At the PBEsol (partly with r2SCAN force constants) + T-matrix and Boltzmann transport level, the point defect Pb_Ga in β-gallium oxide in C2/m, no. 12 (octahedral Ga site, +1 charge state, phonon-carrier scattering neglected, defect concentration 1×10²⁰ cm⁻³, lattice parameters b < c < a) (remark: the same calculation in r2SCAN missed its lab check on dopants that give free carriers; the defect's scattering is probably a little low) shows a lattice thermal conductivity along the a axis at 300 K of 9.79 W/m-K, a lattice contribution to the thermal conductivity along [010] at 300 K of 16.4 W/m-K and a lattice contribution to the thermal conductivity normal to both the a and b axes at 300 K of 12.5 W/m-K.

According to DD-RSH-CAM, the point defect Pt_i in ordered In0.125Al0.875N in Cm, no. 8 (chemically ordered alloy) (remark: a further charge may be stable; a lower state may be missing; this method missed its lab check) has a most positive stable charge of 4 e and a lowest stable defect charge state of 0.00 e.

At the HISS level, the Ti_Hf-v_O associate in monoclinic hafnium oxide in P21/c, no. 14 (O site type: 4 × Hf at mean 2.20 Å, spin polarization 1 μB at q = -1 and 2 μB at q = -2) shows a configuration-coordinate difference ΔQ between the q = -1 and q = -2 equilibrium geometries of 1.62 amu^½ Å and a peak atomic displacement for the -1/-2 charge-state pair of 0.14 Å.

According to rev-vdW-DF2 on r2SCAN+rVV10 geometries, the reaction Ti-O + H2S → Ti-SH + H-O of one molecule with one Ti-O bond in a-TiO2 (one bond chosen for a low-lying TS, d(Ti–O) = 1.88 Å, ∠Ti–O–Ti = 94° and 131° from this bond, 6 O on the attacked Ti, 3 Ti on the leaving O) (remark: barely checked against measurements; a learned potential made the glass; other bonds change too; probably about 0.2 eV too low, to judge by coupled cluster on molecules; the search is unsure in glasses with a metal; the attacked bond doesn't fully break; a higher saddle may lie on the way) has a barrier height from the molecule's lowest-energy configuration adjacent to the bond of 0.52 eV.